First-principles data

pristine Mo(110), surface Mo atom (bonded to 10 Mo, and to O of the adsorbate; 0.1 Å above the adsorbate-free surface's top heavy atom; one of 4 alike) beside intact adsorbed Ti(OiPr)4, coverage 0.65 per nm²; r²SCAN on r²SCAN+rVV10 geometries; Q_Bader of Mo (ground state): 0.14 e; atoms-in-molecules (AIM) charge on Mo with the core vacancy present and its charge counted: -0.28 e; spread of initial-state Mo 3d5/2 binding-energy shifts over like sites (maximum minus minimum): 0.23 eV